Relaxed structures from a DFT study of a neutral Sn atom on Si's site in clean Si(001)-2×1, with its top layer of As

They can include metastable forms and reference structures, such as a clean host or a free molecule. Learned potentials proposed many of the starting structures, and made any amorphous part.

A slab (As16H32Si207Sn), relaxed in r2SCAN+rVV10 with the first 64 atoms held:
256
Lattice="15.3748 0 0 0 15.3748 0 0 0 32.5" pbc="T T F"
H 1.133 1.922 6
H 2.711 1.922 6
H 4.977 1.922 6
H 6.554 1.922 6
H 8.82 1.922 6
H 10.398 1.922 6
H 12.664 1.922 6
H 14.242 1.922 6
H 1.133 5.766 6
H 2.711 5.766 6
H 4.977 5.766 6
H 6.554 5.766 6
H 8.82 5.766 6
H 10.398 5.766 6
H 12.664 5.766 6
H 14.242 5.766 6
H 1.133 9.609 6
H 2.711 9.609 6
H 4.977 9.609 6
H 6.554 9.609 6
H 8.82 9.609 6
H 10.398 9.609 6
H 12.664 9.609 6
H 14.242 9.609 6
H 1.133 13.453 6
H 2.711 13.453 6
H 4.977 13.453 6
H 6.554 13.453 6
H 8.82 13.453 6
H 10.398 13.453 6
H 12.664 13.453 6
H 14.242 13.453 6
Si 0 1.922 6.968
Si 3.844 1.922 6.968
Si 7.687 1.922 6.968
Si 11.531 1.922 6.968
Si 0 5.766 6.968
Si 3.844 5.766 6.968
Si 7.687 5.766 6.968
Si 11.531 5.766 6.968
Si 0 9.609 6.968
Si 3.844 9.609 6.968
Si 7.687 9.609 6.968
Si 11.531 9.609 6.968
Si 0 13.453 6.968
Si 3.844 13.453 6.968
Si 7.687 13.453 6.968
Si 11.531 13.453 6.968
Si 0 0 8.327
Si 3.844 0 8.327
Si 7.687 0 8.327
Si 11.531 0 8.327
Si 0 3.844 8.327
Si 3.844 3.844 8.327
Si 7.687 3.844 8.327
Si 11.531 3.844 8.327
Si 0 7.687 8.327
Si 3.844 7.687 8.327
Si 7.687 7.687 8.327
Si 11.531 7.687 8.327
Si 0 11.531 8.327
Si 3.844 11.531 8.327
Si 7.687 11.531 8.327
Si 11.531 11.531 8.327
Si 1.922 0 9.68
Si 5.766 0 9.688
Si 9.609 0 9.68
Si 13.453 0 9.688
Si 1.922 3.844 9.68
Si 5.766 3.844 9.688
Si 9.609 3.844 9.68
Si 13.453 3.844 9.689
Si 1.922 7.688 9.68
Si 5.766 7.687 9.688
Si 9.609 7.687 9.68
Si 13.453 7.688 9.689
Si 1.922 11.531 9.68
Si 5.766 11.531 9.688
Si 9.609 11.531 9.68
Si 13.453 11.531 9.688
Si 1.923 1.922 11.035
Si 9.609 1.922 11.035
Si 1.923 5.766 11.035
Si 9.609 5.766 11.035
Si 1.923 9.609 11.035
Si 9.609 9.609 11.035
Si 1.924 13.453 11.034
Si 5.766 13.453 11.05
Si 9.608 13.453 11.034
Si 13.451 13.453 11.049
Si 5.766 1.922 11.051
Si 13.453 1.922 11.051
Si 5.766 5.766 11.05
Si 13.452 5.766 11.05
Si 5.766 9.609 11.051
Si 13.453 9.609 11.051
Si 0.01 1.922 12.401
Si 3.836 1.922 12.402
Si 7.697 1.922 12.402
Si 11.521 1.922 12.402
Si 0.01 5.766 12.4
Si 3.835 5.766 12.402
Si 7.697 5.766 12.402
Si 11.521 5.766 12.401
Si 0.01 9.609 12.401
Si 3.836 9.609 12.402
Si 7.697 9.609 12.402
Si 11.521 9.609 12.402
Si 0.009 13.453 12.397
Si 3.836 13.453 12.402
Si 7.696 13.453 12.401
Si 11.519 13.453 12.401
Si 3.832 0 13.761
Si 7.702 0 13.761
Si 11.514 0 13.761
Si 0.014 3.845 13.76
Si 3.831 3.844 13.761
Si 7.701 3.844 13.762
Si 11.515 3.844 13.761
Si 0.014 7.686 13.76
Si 3.831 7.687 13.761
Si 7.702 7.687 13.762
Si 11.515 7.687 13.761
Si 0.015 11.534 13.757
Si 3.832 11.531 13.761
Si 7.702 11.531 13.761
Si 11.514 11.532 13.761
Si 0.015 15.372 13.757
Si 5.768 0 15.093
Si 1.922 3.844 15.148
Si 5.766 3.844 15.092
Si 13.453 3.845 15.088
Si 1.922 7.687 15.148
Si 5.766 7.687 15.092
Si 13.453 7.686 15.088
Si 1.922 11.534 15.146
Si 5.768 11.531 15.093
Si 13.453 11.534 15.085
Si 1.922 15.372 15.146
Si 13.453 15.372 15.085
Si 9.607 0 15.152
Si 9.608 3.844 15.152
Si 9.608 7.687 15.152
Si 9.607 11.531 15.152
Si 5.767 1.923 16.44
Si 13.453 1.919 16.428
Si 5.766 5.766 16.441
Si 13.45 5.766 16.437
Si 5.768 9.608 16.44
Si 13.453 9.612 16.428
Si 5.769 13.453 16.441
Si 13.453 13.453 16.434
Si 1.919 1.918 16.514
Si 9.606 1.923 16.524
Si 1.922 5.766 16.522
Si 9.608 5.766 16.525
Si 1.919 9.613 16.514
Si 9.606 9.608 16.524
Si 1.929 13.453 16.521
Si 9.608 13.453 16.523
Si 3.883 1.915 17.83
Si 7.642 1.927 17.847
Si 11.579 1.919 17.83
Si 15.327 1.919 17.831
Si 3.889 5.765 17.84
Si 7.642 5.766 17.845
Si 11.575 5.766 17.842
Si 15.328 5.766 17.836
Si 3.883 9.616 17.83
Si 7.642 9.604 17.847
Si 11.579 9.612 17.83
Si 15.328 9.612 17.83
Si 3.895 13.453 17.844
Si 7.644 13.453 17.846
Si 11.576 13.453 17.836
Si 15.334 13.453 17.831
Si 3.915 0.003 19.202
Si 7.626 0.003 19.204
Si 11.598 0.001 19.193
Si 3.897 3.833 19.188
Si 7.621 3.85 19.213
Si 11.596 3.836 19.193
Si 15.303 3.839 19.19
Si 3.897 7.698 19.188
Si 7.621 7.681 19.213
Si 11.596 7.695 19.193
Si 15.303 7.692 19.19
Si 3.915 11.528 19.202
Si 7.626 11.528 19.204
Si 11.598 11.53 19.193
Si 15.316 11.533 19.19
Si 15.316 15.373 19.19
Si 1.925 -0.001 20.422
Si 9.616 0.007 20.426
Si 1.911 3.838 20.417
Si 9.617 3.838 20.431
Si 1.912 7.693 20.417
Si 9.617 7.693 20.431
Si 1.925 11.532 20.422
Si 9.616 11.525 20.426
Si 5.771 0.007 20.696
Si 5.745 3.829 20.681
Si 13.45 3.842 20.682
Si 5.745 7.702 20.681
Si 13.451 7.689 20.682
Si 5.771 11.524 20.696
Si 13.46 11.535 20.673
Si 13.46 15.371 20.673
Si 1.924 1.92 21.726
Si 9.619 1.921 21.745
Si 1.865 5.766 21.709
Si 9.685 5.766 21.715
Si 1.924 9.611 21.726
Si 9.619 9.61 21.745
Si 1.927 13.453 21.726
Si 9.62 13.453 21.718
Si 5.606 5.765 22.044
Si 5.78 1.925 22.122
Si 13.463 1.913 22.082
Si 13.447 5.766 22.093
Si 5.78 9.606 22.122
Si 13.463 9.618 22.082
Si 5.771 13.453 22.097
Si 13.46 13.453 22.086
Si 0.177 1.917 23.248
Si 3.577 5.765 23.247
Si 0.177 9.614 23.248
Si 0.18 13.453 23.25
Si 7.876 13.453 23.244
Si 11.365 13.453 23.246
Si 3.666 1.923 23.257
Si 7.89 1.893 23.295
Si 11.381 1.907 23.254
Si 0.148 5.766 23.254
Si 11.381 5.765 23.274
Si 3.666 9.608 23.257
Si 7.89 9.639 23.295
Si 11.381 9.624 23.254
Si 3.671 13.453 23.255
Sn 7.796 5.766 23.418
As 0.644 -0.001 24.679
As 3.196 0 24.682
As 0.62 3.84 24.677
As 3.17 3.846 24.68
As 10.982 3.812 24.702
As 0.62 7.691 24.677
As 3.17 7.685 24.68
As 10.982 7.719 24.702
As 0.644 11.533 24.679
As 3.197 11.531 24.682
As 10.904 11.543 24.682
As 8.347 11.567 24.682
As 8.346 15.339 24.682
As 10.904 15.363 24.682
As 8.449 3.645 24.878
As 8.449 7.887 24.878

A slab (As16H32Si207Sn), relaxed in r2SCAN+rVV10 with the first 64 atoms held:
256
Lattice="15.3748 0 0 0 15.3748 0 0 0 32.5" pbc="T T F"
H 1.133 1.922 6
H 2.711 1.922 6
H 4.977 1.922 6
H 6.554 1.922 6
H 8.82 1.922 6
H 10.398 1.922 6
H 12.664 1.922 6
H 14.242 1.922 6
H 1.133 5.766 6
H 2.711 5.766 6
H 4.977 5.766 6
H 6.554 5.766 6
H 8.82 5.766 6
H 10.398 5.766 6
H 12.664 5.766 6
H 14.242 5.766 6
H 1.133 9.609 6
H 2.711 9.609 6
H 4.977 9.609 6
H 6.554 9.609 6
H 8.82 9.609 6
H 10.398 9.609 6
H 12.664 9.609 6
H 14.242 9.609 6
H 1.133 13.453 6
H 2.711 13.453 6
H 4.977 13.453 6
H 6.554 13.453 6
H 8.82 13.453 6
H 10.398 13.453 6
H 12.664 13.453 6
H 14.242 13.453 6
Si 0 1.922 6.968
Si 3.844 1.922 6.968
Si 7.687 1.922 6.968
Si 11.531 1.922 6.968
Si 0 5.766 6.968
Si 3.844 5.766 6.968
Si 7.687 5.766 6.968
Si 11.531 5.766 6.968
Si 0 9.609 6.968
Si 3.844 9.609 6.968
Si 7.687 9.609 6.968
Si 11.531 9.609 6.968
Si 0 13.453 6.968
Si 3.844 13.453 6.968
Si 7.687 13.453 6.968
Si 11.531 13.453 6.968
Si 0 0 8.327
Si 3.844 0 8.327
Si 7.687 0 8.327
Si 11.531 0 8.327
Si 0 3.844 8.327
Si 3.844 3.844 8.327
Si 7.687 3.844 8.327
Si 11.531 3.844 8.327
Si 0 7.687 8.327
Si 3.844 7.687 8.327
Si 7.687 7.687 8.327
Si 11.531 7.687 8.327
Si 0 11.531 8.327
Si 3.844 11.531 8.327
Si 7.687 11.531 8.327
Si 11.531 11.531 8.327
Si 1.922 0 9.68
Si 5.766 0.001 9.688
Si 9.609 0 9.68
Si 13.453 0.002 9.687
Si 1.922 3.844 9.681
Si 5.766 3.844 9.688
Si 9.609 3.844 9.681
Si 13.453 3.844 9.688
Si 1.922 7.687 9.681
Si 5.766 7.687 9.688
Si 9.609 7.687 9.681
Si 13.453 7.687 9.688
Si 1.922 11.531 9.68
Si 5.765 11.531 9.688
Si 9.609 11.531 9.68
Si 13.453 11.53 9.687
Si 1.922 1.922 11.036
Si 9.609 1.922 11.036
Si 1.922 5.766 11.036
Si 9.609 5.766 11.036
Si 1.922 9.609 11.036
Si 9.609 9.609 11.036
Si 1.922 13.453 11.035
Si 5.766 13.453 11.048
Si 9.609 13.453 11.035
Si 13.453 13.453 11.045
Si 5.766 1.922 11.05
Si 13.453 1.923 11.051
Si 5.766 5.766 11.05
Si 13.453 5.766 11.05
Si 5.766 9.609 11.05
Si 13.453 9.608 11.051
Si 0.009 1.922 12.403
Si 3.835 1.922 12.402
Si 7.696 1.922 12.402
Si 11.522 1.922 12.402
Si 0.009 5.766 12.402
Si 3.835 5.765 12.402
Si 7.696 5.766 12.402
Si 11.522 5.766 12.402
Si 0.009 9.608 12.403
Si 3.836 9.609 12.402
Si 7.696 9.609 12.402
Si 11.522 9.609 12.403
Si 0.006 13.453 12.397
Si 3.836 13.453 12.4
Si 7.695 13.453 12.4
Si 11.525 13.453 12.397
Si 3.831 -0.001 13.76
Si 7.699 -0.001 13.76
Si 0.015 3.844 13.762
Si 3.831 3.844 13.762
Si 7.701 3.844 13.762
Si 11.518 3.845 13.762
Si 0.013 7.686 13.763
Si 3.83 7.687 13.762
Si 7.7 7.687 13.762
Si 11.516 7.687 13.762
Si 0.012 11.533 13.757
Si 3.832 11.532 13.76
Si 7.701 11.532 13.76
Si 11.521 11.534 13.758
Si 0.01 15.372 13.758
Si 11.519 15.372 13.757
Si 5.764 -0.001 15.094
Si 13.452 0.001 15.092
Si 1.924 3.844 15.15
Si 5.767 3.843 15.094
Si 9.609 3.844 15.15
Si 13.454 3.845 15.093
Si 1.922 7.687 15.15
Si 5.764 7.688 15.094
Si 9.608 7.687 15.15
Si 13.452 7.687 15.093
Si 1.921 11.536 15.142
Si 5.767 11.532 15.093
Si 9.612 11.536 15.142
Si 13.454 11.53 15.092
Si 1.919 15.369 15.142
Si 9.611 15.369 15.142
Si 5.766 1.921 16.441
Si 13.453 1.924 16.441
Si 5.765 5.765 16.442
Si 13.453 5.765 16.442
Si 5.766 9.61 16.441
Si 13.453 9.608 16.441
Si 5.766 13.453 16.444
Si 13.453 13.453 16.439
Si 1.917 1.914 16.51
Si 9.615 1.914 16.51
Si 1.926 5.765 16.525
Si 9.605 5.766 16.525
Si 1.917 9.617 16.51
Si 9.615 9.617 16.509
Si 1.926 13.453 16.52
Si 9.606 13.453 16.52
Si 3.875 1.911 17.828
Si 7.656 1.911 17.828
Si 11.571 1.922 17.838
Si 15.334 1.922 17.838
Si 3.891 5.765 17.847
Si 7.64 5.766 17.847
Si 11.572 5.765 17.84
Si 15.334 5.766 17.84
Si 3.875 9.62 17.828
Si 7.656 9.62 17.827
Si 11.572 9.609 17.838
Si 15.335 9.609 17.837
Si 3.888 13.453 17.847
Si 7.643 13.453 17.847
Si 11.571 13.453 17.835
Si 15.335 13.453 17.835
Si 3.91 0.001 19.206
Si 7.625 0.002 19.207
Si 11.592 -0.001 19.193
Si 15.317 -0.001 19.194
Si 3.889 3.826 19.187
Si 7.638 3.826 19.186
Si 11.586 3.844 19.2
Si 15.316 3.844 19.199
Si 3.893 7.705 19.186
Si 7.641 7.706 19.186
Si 11.59 7.687 19.199
Si 15.32 7.687 19.2
Si 3.907 11.53 19.207
Si 7.621 11.53 19.206
Si 11.588 11.533 19.195
Si 15.314 11.532 19.194
Si 1.924 0.002 20.432
Si 9.612 0.002 20.432
Si 1.919 3.847 20.445
Si 9.607 3.847 20.445
Si 1.924 7.684 20.444
Si 9.612 7.684 20.444
Si 1.919 11.529 20.432
Si 9.607 11.529 20.433
Si 5.764 3.727 20.622
Si 5.767 7.803 20.622
Si 13.451 3.839 20.673
Si 13.455 7.692 20.673
Si 5.764 11.543 20.701
Si 13.452 11.537 20.669
Si 5.767 15.363 20.701
Si 13.455 15.368 20.669
Si 1.916 1.922 21.742
Si 9.615 1.922 21.741
Si 1.916 9.609 21.741
Si 9.615 9.609 21.742
Si 1.922 13.453 21.733
Si 9.61 13.453 21.733
Si 1.89 5.766 21.763
Si 9.641 5.766 21.763
Si 5.765 1.895 22.12
Si 13.452 1.91 22.075
Si 13.454 5.766 22.071
Si 5.766 9.635 22.12
Si 13.453 9.62 22.075
Si 5.766 13.453 22.106
Si 13.454 13.453 22.085
Sn 5.766 5.765 22.192
Si 0.155 1.911 23.251
Si 3.65 1.93 23.281
Si 7.881 1.93 23.28
Si 11.375 1.912 23.251
Si 0.13 5.766 23.261
Si 11.403 5.766 23.26
Si 0.156 9.619 23.251
Si 3.651 9.6 23.28
Si 7.881 9.6 23.281
Si 11.376 9.619 23.251
Si 0.171 13.453 23.253
Si 3.665 13.453 23.262
Si 7.867 13.454 23.263
Si 11.362 13.453 23.251
Si 3.506 5.765 23.415
Si 8.026 5.767 23.416
As 0.546 3.829 24.692
As 10.988 3.83 24.693
As 0.544 7.702 24.695
As 10.986 7.702 24.692
As 0.633 11.535 24.682
As 3.184 11.534 24.691
As 8.351 11.535 24.69
As 10.902 11.535 24.682
As 0.63 15.371 24.684
As 3.181 15.371 24.69
As 8.347 15.372 24.692
As 10.898 15.371 24.681
As 3.086 3.807 24.767
As 8.447 3.806 24.765
As 3.085 7.725 24.765
As 8.445 7.725 24.768

A slab (As16H32Si207Sn), relaxed in r2SCAN+rVV10 with the first 64 atoms held:
256
Lattice="15.3748 0 0 0 15.3748 0 0 0 32.5" pbc="T T F"
H 1.133 1.922 6
H 2.711 1.922 6
H 4.977 1.922 6
H 6.554 1.922 6
H 8.82 1.922 6
H 10.398 1.922 6
H 12.664 1.922 6
H 14.242 1.922 6
H 1.133 5.766 6
H 2.711 5.766 6
H 4.977 5.766 6
H 6.554 5.766 6
H 8.82 5.766 6
H 10.398 5.766 6
H 12.664 5.766 6
H 14.242 5.766 6
H 1.133 9.609 6
H 2.711 9.609 6
H 4.977 9.609 6
H 6.554 9.609 6
H 8.82 9.609 6
H 10.398 9.609 6
H 12.664 9.609 6
H 14.242 9.609 6
H 1.133 13.453 6
H 2.711 13.453 6
H 4.977 13.453 6
H 6.554 13.453 6
H 8.82 13.453 6
H 10.398 13.453 6
H 12.664 13.453 6
H 14.242 13.453 6
Si 0 1.922 6.968
Si 3.844 1.922 6.968
Si 7.687 1.922 6.968
Si 11.531 1.922 6.968
Si 0 5.766 6.968
Si 3.844 5.766 6.968
Si 7.687 5.766 6.968
Si 11.531 5.766 6.968
Si 0 9.609 6.968
Si 3.844 9.609 6.968
Si 7.687 9.609 6.968
Si 11.531 9.609 6.968
Si 0 13.453 6.968
Si 3.844 13.453 6.968
Si 7.687 13.453 6.968
Si 11.531 13.453 6.968
Si 0 0 8.327
Si 3.844 0 8.327
Si 7.687 0 8.327
Si 11.531 0 8.327
Si 0 3.844 8.327
Si 3.844 3.844 8.327
Si 7.687 3.844 8.327
Si 11.531 3.844 8.327
Si 0 7.687 8.327
Si 3.844 7.687 8.327
Si 7.687 7.687 8.327
Si 11.531 7.687 8.327
Si 0 11.531 8.327
Si 3.844 11.531 8.327
Si 7.687 11.531 8.327
Si 11.531 11.531 8.327
Si 1.922 0.002 9.678
Si 5.765 0 9.689
Si 9.609 0.001 9.68
Si 13.453 0 9.689
Si 1.922 3.844 9.68
Si 5.765 3.844 9.689
Si 9.609 3.844 9.68
Si 13.453 3.844 9.689
Si 1.922 7.687 9.68
Si 5.765 7.687 9.689
Si 9.609 7.687 9.68
Si 13.453 7.687 9.689
Si 1.922 11.529 9.678
Si 5.765 11.531 9.689
Si 9.609 11.53 9.68
Si 13.453 11.531 9.689
Si 1.922 1.923 11.035
Si 9.609 1.922 11.036
Si 1.922 5.766 11.034
Si 9.609 5.766 11.036
Si 1.922 9.608 11.035
Si 9.609 9.609 11.036
Si 1.922 13.453 11.026
Si 9.609 13.453 11.033
Si 5.765 1.922 11.052
Si 13.453 1.922 11.052
Si 5.765 5.766 11.052
Si 13.453 5.766 11.052
Si 5.765 9.609 11.052
Si 13.453 9.609 11.052
Si 5.765 13.453 11.05
Si 13.454 13.453 11.05
Si 0.01 1.923 12.403
Si 3.834 1.923 12.403
Si 7.696 1.922 12.403
Si 11.522 1.922 12.403
Si 0.011 5.766 12.402
Si 3.833 5.766 12.402
Si 7.697 5.766 12.403
Si 11.522 5.766 12.403
Si 0.01 9.608 12.403
Si 3.834 9.609 12.403
Si 7.697 9.609 12.403
Si 11.522 9.609 12.403
Si 0.015 13.453 12.395
Si 3.829 13.453 12.395
Si 7.697 13.453 12.4
Si 11.521 13.453 12.4
Si 7.702 -0.001 13.76
Si 11.517 -0.001 13.76
Si 0.016 3.845 13.763
Si 3.828 3.845 13.763
Si 7.701 3.844 13.762
Si 11.517 3.844 13.762
Si 0.016 7.686 13.763
Si 3.828 7.686 13.763
Si 7.701 7.687 13.762
Si 11.517 7.687 13.762
Si 0.02 11.535 13.756
Si 3.824 11.535 13.756
Si 7.702 11.532 13.76
Si 11.517 11.533 13.76
Si 0.02 15.371 13.756
Si 3.824 15.371 13.756
Si 5.765 3.844 15.091
Si 13.454 3.844 15.091
Si 5.765 7.687 15.091
Si 13.454 7.687 15.091
Si 5.759 11.539 15.081
Si 13.459 11.539 15.081
Si 5.759 15.367 15.081
Si 13.459 15.367 15.081
Si 1.922 0.001 15.154
Si 9.609 -0.001 15.15
Si 1.922 3.845 15.155
Si 9.609 3.843 15.151
Si 1.922 7.686 15.155
Si 9.609 7.688 15.151
Si 1.922 11.531 15.154
Si 9.609 11.532 15.15
Si 5.754 1.911 16.422
Si 13.465 1.911 16.422
Si 5.767 5.766 16.443
Si 13.451 5.766 16.443
Si 5.753 9.62 16.422
Si 13.465 9.62 16.422
Si 5.765 13.453 16.439
Si 13.454 13.453 16.439
Si 1.922 1.924 16.528
Si 9.609 1.92 16.522
Si 1.922 5.766 16.53
Si 9.609 5.766 16.523
Si 1.922 9.607 16.528
Si 9.609 9.611 16.522
Si 1.922 13.453 16.526
Si 9.609 13.453 16.525
Si 3.891 1.922 17.843
Si 7.625 1.907 17.818
Si 11.594 1.907 17.818
Si 15.328 1.922 17.843
Si 3.892 5.766 17.846
Si 7.647 5.766 17.844
Si 11.572 5.766 17.844
Si 15.327 5.766 17.846
Si 3.891 9.609 17.843
Si 7.625 9.624 17.818
Si 11.594 9.624 17.818
Si 15.328 9.609 17.843
Si 3.889 13.453 17.842
Si 7.642 13.453 17.843
Si 11.576 13.453 17.843
Si 15.329 13.453 17.842
Si 3.909 0 19.202
Si 7.622 0.001 19.202
Si 11.596 0.001 19.202
Si 15.309 0 19.202
Si 3.915 3.844 19.207
Si 7.601 3.82 19.176
Si 11.619 3.82 19.175
Si 15.304 3.844 19.208
Si 3.914 7.687 19.208
Si 7.6 7.711 19.175
Si 11.618 7.711 19.176
Si 15.304 7.687 19.207
Si 3.909 11.531 19.202
Si 7.623 11.531 19.202
Si 11.596 11.531 19.202
Si 15.31 11.531 19.202
Si 9.61 3.696 20.33
Si 9.609 7.835 20.33
Si 1.921 0 20.428
Si 1.923 3.841 20.425
Si 1.921 7.69 20.425
Si 1.923 11.531 20.428
Si 9.61 11.545 20.433
Si 9.609 15.361 20.433
Si 5.766 0 20.69
Si 13.452 0 20.69
Si 5.772 3.845 20.704
Si 13.447 3.845 20.704
Si 5.772 7.686 20.704
Si 13.447 7.686 20.704
Si 5.767 11.531 20.69
Si 13.452 11.531 20.69
Si 1.922 1.921 21.732
Si 1.922 5.766 21.722
Sn 9.609 5.766 21.732
Si 1.922 9.61 21.732
Si 1.922 13.453 21.732
Si 9.609 13.453 21.733
Si 9.609 1.886 21.752
Si 9.609 9.645 21.753
Si 5.767 1.919 22.106
Si 13.452 1.919 22.106
Si 5.751 5.765 22.131
Si 13.467 5.766 22.131
Si 5.767 9.612 22.106
Si 13.452 9.612 22.106
Si 5.766 13.453 22.1
Si 13.453 13.453 22.1
Si 0.178 1.922 23.26
Si 3.666 1.921 23.26
Si 7.858 1.924 23.28
Si 11.36 1.922 23.28
Si 0.194 5.765 23.255
Si 3.65 5.766 23.256
Si 0.178 9.61 23.26
Si 3.666 9.609 23.26
Si 7.858 9.609 23.28
Si 11.36 9.607 23.28
Si 0.177 13.452 23.258
Si 3.668 13.453 23.258
Si 7.864 13.453 23.26
Si 11.355 13.453 23.26
Si 7.757 5.765 23.427
Si 11.462 5.766 23.427
As 0.646 -0.001 24.686
As 3.198 -0.001 24.686
As 0.648 3.844 24.685
As 3.197 3.844 24.686
As 0.647 7.687 24.685
As 3.196 7.687 24.685
As 0.646 11.532 24.687
As 3.198 11.532 24.686
As 8.332 11.538 24.694
As 10.886 11.538 24.693
As 8.331 15.368 24.694
As 10.886 15.368 24.694
As 8.321 3.803 24.77
As 10.896 3.803 24.769
As 8.321 7.729 24.77
As 10.898 7.728 24.77
